compound & space group & case & theory & mean relative phonon linewidth at room temperature (BTE, r2SCAN) [%] & coherence fraction κ$_{C}$/(κ$_{P}$ + κ$_{C}$) at room temperature from r2SCAN BTE calculations [%] \\
\hline
Al$_{3}$AuTa$_{2}$ & #194 & temperature: 300 & Boltzmann equation in r2SCAN & 0.70 & 1.00 \\
Zn$_{9}$Cu$_{2}$Ca & #141 & temperature: 300 & Boltzmann equation in r2SCAN & 2.90 & 23.00 \\